Simulation summary

## D022 HfGa3 [I4/mmm]
r2SCAN results
Hf 5d projected DOS at the Fermi level (states/eV per Hf atom): 0.53
Ga 4s projected DOS at the Fermi level (states/eV per Ga atom): 0.015
Ga 4p projected DOS at the Fermi level (states/eV per Ga atom): 0.12

## Rb2NaVOF5 [I4mm, No. 107]
r2SCAN+U results
4p orbital population per Rb atom (occupied states): 6.0
centroid of the occupied Rb 4p PDOS (E_VBM = 0): -9.44 eV
3d orbital population per V atom (occupied states): 2.9
centroid of the occupied V 3d PDOS (E_VBM = 0): -3.39 eV
2p orbital population per O atom (occupied states): 4.8
centroid of the occupied O 2p PDOS (E_VBM = 0): -3.03 eV

## YAl6Si18O2N30 [P1, No. 1]
r2SCAN results
effective electron mass in the c direction: 35 m_e

## Ta2FePtSn2 [I-42d, No. 122]
r2SCAN results
5d orbital population per Ta atom (occupied states): 3.9
centroid of the occupied Ta 5d PDOS (E_VBM = 0): -2.23 eV
3d orbital population per Fe atom (occupied states): 7.0
centroid of the occupied Fe 3d PDOS (E_VBM = 0): -1.35 eV
5d orbital population per Pt atom (occupied states): 8.8
centroid of the occupied Pt 5d PDOS (E_VBM = 0): -4.55 eV

## Nb2Co4Zn3 [C2/m, No. 12]
r2SCAN results
max. atomic-sphere spin moment m_s: 1.63 Bohr magnetons

## CeIr3B2 [P6/mmm]
r2SCAN results
absolute local spin moment on Ce including SOC: 0.83 Bohr magnetons
total spin magnetic moment with spin-orbit coupling: 0.83 μB per formula unit

## TiMn2Ga4 [I4/mmm, No. 139]
r2SCAN results
average QTAIM atomic volume of Ti: 12.1 Å3
average QTAIM atomic volume of Mn: 12.3 Å3
average QTAIM atomic volume of Ga: 16.5 Å3

## SmPdSi [Pnma, No. 62]
r2SCAN results
interband ε_2 at 0.5 eV: 37
interband ε_2 at 0.75 eV: 21
interband ε_2 at 1 eV: 16
interband ε_2 at 1.25 eV: 20
interband ε_2 at 1.5 eV: 20
interband ε_2 at 2 eV: 13

## TlCuZrTe2S [Cmcm, No. 63]
r2SCAN+rVV10 results
abs. cross section per particle volume (small sphere in water, 400–700 nm): 10 μm²/μm³
abs. cross section per particle volume (small sphere in water, 700–1350 nm): 2.7 μm²/μm³

## Ti2Ni [I4/mmm, No. 139]
r2SCAN results
bulk modulus B_0: 152 GPa

## Pb5H2Cl12 [P-1, No. 2]
r2SCAN+rVV10 results
average QTAIM atomic volume of Pb: 24.1 Å3
average QTAIM atomic volume of H: 3.2 Å3
average QTAIM atomic volume of Cl: 30.6 Å3

## V2Ni3Rh4 [C2/m, No. 12]
r2SCAN results
net magnetic moment μ: 0.15 μB/atom

## ScCuBeP2 [P3m1, No. 156]
r2SCAN results
average QTAIM atomic volume of Sc: 10.5 Å3
average QTAIM atomic volume of Cu: 12.5 Å3
average QTAIM atomic volume of Be: 2.4 Å3
average QTAIM atomic volume of P: 24.6 Å3

## V3Ni5 [Cmmm, No. 65]
r2SCAN results
plasma energy: 2.23 eV
root-mean-square Fermi velocity: 1.64 ×10⁵ m/s
ρ_0λ product: 18.5 ×10⁻¹⁶ Ω m²
minimum unscreened plasma frequency: 1.88 eV
largest principal plasma frequency: 2.41 eV
ρ × λ (best axis): 16.4 ×10⁻¹⁶ Ω m²

## Ca2ZnSn [Amm2], 119Sn Mössbauer spectrum
r2SCAN results
isomeric shift of Sn referred to CaSnO3 or SnO2: 1.86 mm/s
nuclear quadrupole splitting of Sn: -0.71 mm/s
EFG V_zz (Sn): 7.97 ×10²¹ V/m²
asymmetry parameter η of the Sn EFG tensor: 0.68

## Tb5Tl3 [P63/mcm, No. 193]
r2SCAN results
mean net atomic charge of Tb from Bader analysis: 1.21 e
mean net atomic charge of Tl from Bader analysis: -2.02 e